Simulation summary

Task: estimate the HSE06 ΔSCF on r²SCAN+rVV10 geometries result for an N atom (bonded to 2 C and W, and to Hf of the surface; one of 2 alike) of intact adsorbed W(NtBu)2(NMe2)2 on hydroxylated monoclinic HfO$_2$($\bar{1}$11) surface (2.3 terminal OH/nm², 2.3 bridging OH/nm²) (coverage 0.57 per nm²) (remark: its lab check passed, but had no case like this; at best metastable, as a reacted form is lower).
Answer: N 1s core-level binding energy (CLBE, from the surface's pre-adsorption vacuum level, aligned to one measured peak) 403.11 eV

Task: estimate the PBEsol ΔSCF on r²SCAN+rVV10 geometries result for an N atom (bonded to 2 C and Hf, and to Ir of the surface; one of 2 alike) of intact adsorbed Hf(NEtMe)4 on clean Ir(111) surface (coverage 0.63 per nm²) (remark: its lab check passed, but had no case like this).
Answer: BE(N 1s) relative to the Fermi edge with single-line experimental calibration 398.11 eV

Task: estimate the HSE06 ΔSCF on r²SCAN+rVV10 geometries result for an N atom (in C8H25N4Ti; bonded to H, 2 C and Ti; donating an H bond to O) of reacted Ti(NMe2)4 (turned into C8H25N4Ti (with H from the slab, on O)) on (0001) surface of β-Si$_3$N$_4$ with OH and NH coverages of 6.0 and 6.0 nm⁻² (coverage 0.67 per nm²) (remark: its lab check passed, but had no case like this; the surface is metastable, as it has a lower form; other products may be lower).
Answer: N 1s core-level binding energy (CLBE, from the surface's pre-adsorption vacuum level, aligned to one measured peak) 405.72 eV and nitrogen 1s core-electron binding energy shift (ΔCEBE) from the same level in the substrate 2.81 eV

Q: What does RPBE ΔSCF on r²SCAN+rVV10 geometries give for an N atom (in N2; bonded to N) of reacted N2O (split into N2 (on Pt) and O (on Pt)) on clean Pt(111) surface (coverage 0.94 per nm²) (remark: other products may be lower)?
A: The BE(N 1s) relative to the Fermi edge with single-line experimental calibration is 399.24 eV.

Q: What does HSE06 ΔSCF on r²SCAN+rVV10 geometries give for an N atom (in a molecule with no bond to the surface; bonded to 2 H and N; accepting an H bond from O) of intact adsorbed MeNHNH2 on (101)-oriented α-cristobalite SiO$_2$ with a single-silanol surface concentration of 4.9 × 10¹⁴ cm⁻² (coverage 0.61 per nm²) (remark: its lab check passed, but had no case like this)?
A: The N 1s core-level binding energy (CLBE, from the surface's pre-adsorption vacuum level, aligned to one measured peak) is 406.49 eV.